MoHCp(CO) adsorbed on Mo(110) | rev-vdW-DF2 | total net Bader charge summed over the adsorbate atoms: -1.17 e | ΔΦ_ads at an area of 1.12 nm² per adsorbate: -0.59 eV | highest harmonic vibrational frequency of the adsorbate: 3156 1/cm
monoclinic HfO2 in P21/c, Re on Hf's site, net spin 0 μB at charge -3 and 1 μB at charge -4, in a metastable form at charge -3 | DFT (r2SCAN) (remark: one charge is never the lowest (negative U); a lower electronic state was found; such energies were too low in their lab check) | vertical PL energy, conduction band electron captured by the defect at q = -3: 0.16 eV | vertical photoionization energy for electron emission from charge state -4: 2.04 eV
nitrogen at the coincidence-lattice interface between the (110) face of Mo and the (001) face of TiN, one solute per 0.84 nm² of interface, lattice-matched at 12:10 surface cells with a 26.2° twist, mismatch strain of -1.9% and -4.1% taken up by TiN | DFT-PBEsol (remark: the same calculation in r2SCAN missed its lab check; an idealized interface, with no sites tried inside the TiN; the fracture surfaces are metastable) | effect of solute on work of separation, per solute atom, Rice-Wang (positive = cohesion-enhancing, negative = embrittling), Mo-side fracture surface carrying the solute: -0.23 eV
α-quartz SiO2 in P3221, Cr migration by the interstitial mechanism, path: the lowest for long-range travel along one line, charge +2 | DFT (r2SCAN) (remark: the supercell may bias an open shell's anisotropy; not checked against measurements) | slope of migration energy vs. tensile biaxial strain in the (001) plane: -23 meV/% | minimum strain derivative of the migration barrier over orientations, uniaxial stress along [100] (tensile strain positive): -24 meV/% | maximum strain derivative of the migration barrier over orientations, uniaxial stress along [100] (tensile strain positive): -1 meV/%